Computed values

When Cu3HgAl8 (Pm-3m) is calculated with PBEsol, the mean atomic volume is 16.7 Å³ per atom.
We ran LDA on In2Ni2Te (P-6m2) and found that its magnetic moment is 0.05 μB per atom.
When Ga3P2As (I-4m2) is calculated with MACE-MPA-0 (machine-learned potential), the formation enthalpy is -0.40 eV per atom.
We ran LDA on HfAuCl6 (P-1) and found that its computed electronic band gap is 0.00 eV.
We ran optB88-vdW on Hf3GaN2 (Immm) and found that its DOS near EF (about ±0.2 eV) is 0.293 states/eV per atom.
We ran AM05 on Sn2PbSiO8 (C2/m) and found that its computed direct band gap is 0.245 eV.
We ran LDA on Zn2GeSiAs4 (I-4) and found that its computed electronic band gap is 0.70 eV.
When BaAl2Se4 (Ama2) is calculated with TASK, the me* is 0.58 m0.
We ran r2SCAN on BaMgGa3 (I-4m2) and found that its DOS near EF (about ±0.2 eV) is 0.341 states/eV per atom.
We ran r2SCAN on FeCo2PdN (P4/mmm) (+1.12% shear strain between [110] and [001]) (remark: without LO-TO splitting) and found that its ω_max(Γ) is 661 cm^-1.
We ran HSE06 on Sr2Au2AsPO8 (Amm2) and found that its computed direct band gap is 3.744 eV.
When MgCd2ZnO4 (Cm) is calculated with r2SCAN, the hole conductivity effective mass (directional harmonic mean) is 0.541 m0.
When AgCuIn2Bi2 (F222) is calculated with r2SCAN, the DOS near EF (about ±0.2 eV) is 0.372 states/eV per atom.
When Rb2AuCl (Cmcm) is calculated with r2SCAN, the computed electronic band gap is 0.70 eV.
We ran r2SCAN on Ga4AlBN6 (R3) (+2% uniaxial strain along [0001]) and found that its mean atomic volume is 10.3 Å³ per atom.
When LiSbTe2 (P4mm) is calculated with PBEsol, the lowest zone-center optical phonon frequency (negative if imaginary) is 18.68 cm^-1.